## Mo3Ta3N4 in P4mm, +4.5% shear deformation between [001] and [110]
revPBE results
density of electronic states g(E) within roughly 0.2 eV on either side of the Fermi level: 0.312 states/eV per atom

## CoTiSr2O6 in P4/mmm
PBEsol results
density of electronic states g(E) within roughly 0.2 eV on either side of the Fermi level: 0.429 states/eV per atom
spin polarisation in the vicinity of the Fermi level: -87.40 %

## Hg2SnSe2Te in P3m1
rev-vdW-DF2 results
density of electronic states g(E) within roughly 0.2 eV on either side of the Fermi level: 0.267 states/eV per atom

## AlGaPSb in R3m, using the GaAlAsSb cell parameters
r2SCAN+D3(BJ) results
remark: doubtful
density of electronic states g(E) within roughly 0.2 eV on either side of the Fermi level: 0.022 states/eV per atom

## B19 IrMo in Pmma, uniaxially strained by +1% along [010]
r2SCAN results
density of electronic states g(E) within roughly 0.2 eV on either side of the Fermi level: 0.663 states/eV per atom
average band velocity magnitude at E_F: 5.840 10⁵ m/s
energy relative to the unstrained structure: 2.562 meV/atom
σ (uniaxial, tension positive): 5.403 GPa

## NbTaAsP in Imm2, +1.5% equibiaxial strain in (010)
PBEsol results
remark: doubtful
density of electronic states g(E) within roughly 0.2 eV on either side of the Fermi level: 0.160 states/eV per atom

## NbSTe, two-dimensional structure
PBE results
density of electronic states g(E) within roughly 0.2 eV on either side of the Fermi level: 1.128 states/eV per atom

## NbHf2TiC4 in C2/m
r2SCAN results
density of electronic states g(E) within roughly 0.2 eV on either side of the Fermi level: 0.210 states/eV per atom

## Sn2Co3Mn3 in P-4m2
revTPSS results
density of electronic states g(E) within roughly 0.2 eV on either side of the Fermi level: 0.877 states/eV per atom
spin polarisation in the vicinity of the Fermi level: -70.19 %
maximum spin magnetic moment on a single atom: 3.088 μ_B

## WV2CN2 in Amm2
r2SCAN results
density of electronic states g(E) within roughly 0.2 eV on either side of the Fermi level: 0.114 states/eV per atom

## orthorhombic platinum monosilicide in Pnma, uniaxially strained by -1% along [010]
revPBE results
density of electronic states g(E) within roughly 0.2 eV on either side of the Fermi level: 0.239 states/eV per atom

## Au5Sn in R32, +1.6% biaxial strain in the (10-10) plane
rSCAN results
density of electronic states g(E) within roughly 0.2 eV on either side of the Fermi level: 0.259 states/eV per atom

## BiRuO3 in R3c, +1.5% uniaxial strain along [0001], other dimensions held
WC results
density of electronic states g(E) within roughly 0.2 eV on either side of the Fermi level: 0.726 states/eV per atom

## VTaCN in P3m1
PBE results
density of electronic states g(E) within roughly 0.2 eV on either side of the Fermi level: 0.660 states/eV per atom
average band velocity magnitude at E_F: 2.872 10⁵ m/s

## MoWTa in Fmm2, uniaxially strained by -1.5% along [100]
LAK results
density of electronic states g(E) within roughly 0.2 eV on either side of the Fermi level: 0.458 states/eV per atom
average band velocity magnitude at E_F: 7.421 10⁵ m/s

## 1T-titanium(IV) telluride in P-3m1, uniaxial [1-100] strain of +2.4%, laterally clamped
LDA results
density of electronic states g(E) within roughly 0.2 eV on either side of the Fermi level: 0.461 states/eV per atom
average band velocity magnitude at E_F: 4.279 10⁵ m/s
energy relative to the unstrained structure: 4.327 meV/atom
σ (uniaxial, tension positive): 2.178 GPa

## C49 titanium disilicide
vdW-DF-C09 results
density of electronic states g(E) within roughly 0.2 eV on either side of the Fermi level: 0.267 states/eV per atom

## δ′-NbN in P63/mmc, +2.4% uniaxial strain along [0001], other dimensions held
PBE results
density of electronic states g(E) within roughly 0.2 eV on either side of the Fermi level: 0.196 states/eV per atom
average band velocity magnitude at E_F: 4.249 10⁵ m/s
energy relative to the unstrained structure: 11.47 meV/atom
σ (uniaxial, tension positive): 13.88 GPa

## MoZrS4 in P-6m2, uniaxially strained by +1.5% along [11-20]
PBE+D3(BJ) results
remark: doubtful
density of electronic states g(E) within roughly 0.2 eV on either side of the Fermi level: 0.169 states/eV per atom

## Al4RhPt in P4/mmm, uniaxially strained by +1.5% along [100]
PBEsol results
density of electronic states g(E) within roughly 0.2 eV on either side of the Fermi level: 0.417 states/eV per atom
energy relative to the unstrained structure: 2.792 meV/atom
σ (uniaxial, tension positive): 3.417 GPa

## AlFeY2O6 in Fm-3m, pressurized to 10 GPa
PBE results
density of electronic states g(E) within roughly 0.2 eV on either side of the Fermi level: 0.370 states/eV per atom
spin polarisation in the vicinity of the Fermi level: -99.99 %
maximum spin magnetic moment on a single atom: 0.801 μ_B

## TiWO4 in Cmmm, -2% equibiaxial strain in (010)
PBE results
density of electronic states g(E) within roughly 0.2 eV on either side of the Fermi level: 0.579 states/eV per atom
energy relative to the unstrained structure: 18.17 meV/atom
mean in-plane stress (negative in compression): -13.39 GPa

## cubic perovskite TaSrO3
PBE results
remark: doubtful
density of electronic states g(E) within roughly 0.2 eV on either side of the Fermi level: 0.224 states/eV per atom

## Se (elemental selenium) in Pm-3m
LDA results
density of electronic states g(E) within roughly 0.2 eV on either side of the Fermi level: 0.481 states/eV per atom
average band velocity magnitude at E_F: 16.41 10⁵ m/s

## Ru2TaTi in P4/mmm, uniaxially strained by -1% along [001]
PBE results
density of electronic states g(E) within roughly 0.2 eV on either side of the Fermi level: 0.814 states/eV per atom
average band velocity magnitude at E_F: 2.976 10⁵ m/s
energy relative to the unstrained structure: 0.454 meV/atom
σ (uniaxial, tension positive): -1.375 GPa

## tetragonal YC2 in I4/mmm, +3% biaxial strain in the (100) plane
PBE results
density of electronic states g(E) within roughly 0.2 eV on either side of the Fermi level: 0.282 states/eV per atom
average band velocity magnitude at E_F: 8.546 10⁵ m/s
energy relative to the unstrained structure: 21.99 meV/atom
mean in-plane stress (negative in compression): 7.992 GPa

## PtRu in P4/mmm, -1.6% equibiaxial strain in (001)
rSCAN results
density of electronic states g(E) within roughly 0.2 eV on either side of the Fermi level: 1.288 states/eV per atom
average band velocity magnitude at E_F: 5.048 10⁵ m/s

## TaGe in F-43m
PBE results
density of electronic states g(E) within roughly 0.2 eV on either side of the Fermi level: 0.844 states/eV per atom
average band velocity magnitude at E_F: 3.695 10⁵ m/s
elastic constant C11: 99.28 GPa
elastic constant C12: 85.23 GPa
elastic constant C44: -10.91 GPa

## WSbI in P-6m2, pressurized to 4.5 GPa
r2SCAN results
density of electronic states g(E) within roughly 0.2 eV on either side of the Fermi level: 0.830 states/eV per atom

## Cu2Sc in I4/mmm
LDA results
density of electronic states g(E) within roughly 0.2 eV on either side of the Fermi level: 0.393 states/eV per atom
average band velocity magnitude at E_F: 4.972 10⁵ m/s

## AlRhIr in P3m1
PW91 results
density of electronic states g(E) within roughly 0.2 eV on either side of the Fermi level: 0.850 states/eV per atom
average band velocity magnitude at E_F: 3.449 10⁵ m/s

## WNbS3Se, sheet
PBE results
density of electronic states g(E) within roughly 0.2 eV on either side of the Fermi level: 0.523 states/eV per atom
average in-plane Young's modulus of the sheet: 108.8 N/m